Simulation summary

When the reaction Mo(CH2CHCH2)Cp(CO)2* → MoCp(CO)2* + CH2CHCH2* on Mo(321) precovered with 6.6 CO per nm² (slab area 1.67 × 10⁻¹⁴ cm² per cell) is calculated with harmonic transition-state theory on optB88-vdW//rev-vdW-DF2 (remark: the same calculation in rev-vdW-DF2 missed its lab check on clean surfaces' barriers; the barrier may be far too high, as the path may not begin at the reactant's lowest pose; any barrier to entering the layer is left out; the saddle is mainly another motion than the bond's breaking; may be too fast, as any rise to the separated fragments isn't counted), the log10 of the reactive sticking coefficient at 300 °C, neglecting site blocking by the layer is 0.0.